VHf₂Ge₂ (space group P4/mbm) by PBEsol+DMFT -> maximum PM-phase persistent d-shell moment 0.550 μB, max. instantaneous d moment 1.973 μB, effective mass enhancement 1.375